{"compound": "V2CrMo", "space_group": "P4/mmm", "system": "with the lattice vectors of V2CrMn", "method": "LDA", "net magnetic moment [μB per atom]": 0.0}